Computed values

| Formula | Case | Functional | Remark | Enthalpy at 298 K relative to the separated reactants [kJ/mol] |
|---|---|---|---|---|
| intermediate in the gas-phase protonolysis reaction Pt(CH2CHCH2)2 + HI → Pt(CH2CHCH2)I + CH3CHCH2 | singlet spin state, its reacting bonds limited to the old platinum–carbon and the new platinum–iodine | PW6B95-D3(BJ)//ωB97X-D3(BJ) | not checked against measurements | -22.0 |
| product complex of the gas-phase ligand exchange Ti(CH3)2Cp2 + Zn(C2H5)2 → Ti(C2H5)(CH3)Cp2 + Zn(C2H5)(CH3) | multiplicity = 1 | ωB97M-V//ωB97X-D3(BJ) | not checked against measurements | -33.4 |
| entrance-channel complex of the gas-phase ZrCl4 + CH3CH2OH → Zr(CH3CH2O)Cl3 + HCl protolysis | multiplicity = 1 | r2SCAN-D4//ωB97X-D3(BJ) | not checked against measurements | -78.2 |
| reactant complex of the gas-phase ligand exchange Ti(CH3)2CpCl + Al(CH3)3 → Ti(CH3)3Cp + Al(CH3)2Cl | multiplicity = 1 | r2SCAN-D4//ωB97X-D3(BJ) | not checked against measurements | -39.4 |
| entrance-channel complex of the gas-phase Sn(CH3O)2(CH3)2 + CH3OH → Sn(CH3O)3(CH3) + CH4 protolysis | multiplicity = 1 | r2SCAN-D4//ωB97X-D3(BJ) | not checked against measurements | -40.0 |
| product complex of the gas-phase protolysis Rh(EtCp)(cod) + N2H4 → Rh(NH2NH)(cod) + EtCpH | singlet; EtCpH: 1-ethylcyclopentadiene, cod: 1,5-cyclooctadiene | PBE0-D3(BJ)//ωB97X-D3(BJ) | not checked against measurements | 92.8 |
| reactant complex of the gas-phase protolysis TaH(NH2)2Cp2 + NH3 → Ta(NH2)3Cp2 + H2 | multiplicity = 1 | r2SCAN-D4//ωB97X-D3(BJ) | not checked against measurements | -20.8 |
| reactant complex of the gas-phase abstraction Mo(PhMe)2 + CH3 → Mo(cyclo[C(CH2)CHCHCHCHCH])(PhMe) + CH4 | S = 1/2 | ωB97M-V//ωB97X-D3(BJ) | not checked against measurements | -6.0 |
| reactant complex of the gas-phase ligand exchange Ru(CH2CHCH2)2(cod) + AlCl3 → Ru(CH2CHCH2)(cod)Cl + Al(CH2CHCH2)Cl2 | singlet; cod: 1,5-cyclooctadiene | r2SCAN-D4//ωB97X-D3(BJ) | not checked against measurements | -67.1 |
| reactant-side complex along the gas-phase abstraction path from Hf(CH3O)4 + CH3 to Hf(CH3O)3(HCHO) + CH4 | S = 1/2 | ωB97M-V//ωB97X-D3(BJ) | not checked against measurements | -8.4 |
| precursor complex in the gas-phase ligand metathesis of BCl(CH3)2 with Al(CH3)3 giving B(CH3)3 and Al(CH3)2Cl | multiplicity = 1 | r2SCAN-D4//ωB97X-D3(BJ) | not checked against measurements | -30.2 |
| post-reaction complex of the gas-phase protolysis SiF(OCH3)3 + CH3OH → Si(OCH3)4 + HF | multiplicity = 1 | PW6B95-D3(BJ)//ωB97X-D3(BJ) | not checked against measurements | 3.3 |
| product complex of the gas-phase protolysis Ru(CH3)Cp(CO)2 + HI → Ru(CH3)I(CO)2 + CpH | multiplicity = 1 | PW6B95-D3(BJ)//ωB97X-D3(BJ) | not checked against measurements | 6.7 |
| gas-phase adduct of RhCl3 with SiHCl3 preceding the silylation step that forms Rh(SiCl3)Cl2 and HCl | multiplicity = 1 | PBE0-D3(BJ)//ωB97X-D3(BJ) | not checked against measurements; a ground state's spin is unsure | -65.5 |
| ligand-transfer intermediate in the gas-phase reaction MoHCl3 + AlH3 → MoH2Cl2 + AlH2Cl | triplet spin state, new bonds formed and old bonds not yet broken | PBE0-D3(BJ)//ωB97X-D3(BJ) | not checked against measurements | -122.0 |
| product complex for the gas-phase ligand-exchange reaction ZrHCl3 + SiH4 → ZrH2Cl2 + SiH3Cl | multiplicity = 1 | PBE0-D3(BJ)//ωB97X-D3(BJ) | not checked against measurements | 87.5 |
| the reactant complex of the gas-phase oxidative addition Rh(EtCp)(CO) + H2O → RhH(EtCp)(OH)(CO) | singlet | ωB97M-V//ωB97X-D3(BJ) | not checked against measurements | -71.5 |
| the reactant complex of the gas-phase protolysis Nb(OH)2Cl3 + H2O → Nb(OH)3Cl2 + HCl | singlet | r2SCAN-D4//ωB97X-D3(BJ) | not checked against measurements | -61.0 |
| the reactant complex of the gas-phase protolysis InF3 + CH3CH2OH → In(CH3CH2O)F2 + HF | singlet | PBE0-D3(BJ)//ωB97X-D3(BJ) | not checked against measurements | -110.5 |
| the reactant complex of the gas-phase protolysis MoI4 + N2H4 → Mo(NH2NH)I3 + HI | triplet | r2SCAN-D4//ωB97X-D3(BJ) | not checked against measurements | -90.8 |
| product complex of the gas-phase silylation Cu(iPr-amd) + SiHCl3 → Cu(SiCl3) + HiPr-amd | singlet; HiPr-amd: N,N'-diisopropylacetamidine, iPr-amd: N,N'-diisopropylacetamidinate | r2SCAN-D4//ωB97X-D3(BJ) | not checked against measurements | -226.5 |
| the reactant complex of the gas-phase silylation IrCl3 + SiH2Cl2 → Ir(SiHCl2)Cl2 + HCl | triplet | r2SCAN-D4//ωB97X-D3(BJ) | not checked against measurements; strong spin-orbit coupling is left out | -128.2 |
| product complex of the gas-phase protolysis Pt(CH3)3Cp + CH3C(O)OH → Pt(CH3C(O)O)(CH3)2Cp + CH4 | multiplicity = 1 | r2SCAN-D4//ωB97X-D3(BJ) | not checked against measurements | -32.2 |
| intermediate of the gas-phase ligand exchange Mo(CH2CHCH2)Cp(CO)2 + SiH3N(CH3)2 → Mo(N(CH3)2)Cp(CO)2 + SiH3CH2CHCH2 | spin singlet, new bonds made and old ones not yet broken, off-path | r2SCAN-D4//ωB97X-D3(BJ) | not checked against measurements | 126.4 |
| the product complex of the gas-phase ligand exchange Rh(C2H5)Cl2 + Zn(C2H5)2 → Rh(C2H5)2Cl + Zn(C2H5)Cl | singlet | ωB97M-V//ωB97X-D3(BJ) | not checked against measurements; a ground state's spin is unsure | -247.8 |
| product complex of the gas-phase silylation Pt(acac)2 + SiH2Cl2 → Pt(SiHCl2)(acac) + Hacac | singlet; Hacac: acetylacetone (enol), acac: acetylacetonate | PW6B95-D3(BJ)//ωB97X-D3(BJ) | not checked against measurements | -48.0 |
| product complex of the gas-phase protolysis Cu(P(CH3)3)Cp + CH3OH → Cu(P(CH3)3)(CH3O) + CpH | multiplicity = 1 | PBE0-D3(BJ)//ωB97X-D3(BJ) | not checked against measurements | 38.0 |
| ligand-transfer intermediate in the gas-phase reaction Ti(CH3)Cl3 + Zn(C2H5)2 → Ti(C2H5)Cl3 + Zn(C2H5)(CH3) | singlet, whose only reacting bonds are the old Ti-C and the new Ti-C, off the path | r2SCAN-D4//ωB97X-D3(BJ) | not checked against measurements | -38.4 |
| entrance-channel complex of the gas-phase Ta(CH3O)3(OH)2 + H2O → Ta(CH3O)2(OH)3 + CH3OH protolysis | multiplicity = 1 | PBE0-D3(BJ)//ωB97X-D3(BJ) | not checked against measurements | -39.1 |
| product complex of the gas-phase protolysis Rh(EtCp)(CO)2 + N2H4 → Rh(NH2NH)(CO)2 + EtCpH | singlet; EtCpH: 1-ethylcyclopentadiene | PBE0-D3(BJ)//ωB97X-D3(BJ) | not checked against measurements | 52.9 |
| oxidative-addition intermediate for Ni(CO)3(g) + PH3(g) → NiH(PH2)(CO)3(g) | total spin 0, having both the existing and the new bonds | r2SCAN-D4//ωB97X-D3(BJ) | not checked against measurements | -33.5 |
| product complex of the gas-phase ligand exchange Ni(dmap)2 + SiH(CH3)3 → NiH(dmap) + Si(CH3)3(OCH(CH2N(CH3)2)(CH3)) | singlet; dmap: 1-dimethylamino-2-propoxide | PBE0-D3(BJ)//ωB97X-D3(BJ) | not checked against measurements | -36.4 |